At the DFT (PBEsol) level, FeCu2 in Fmmm (remark: not the ground state) shows a density of states within about 0.4 eV of the Fermi level of 1.273 states/eV per atom and a largest spin moment on one atom of 2.050 μB.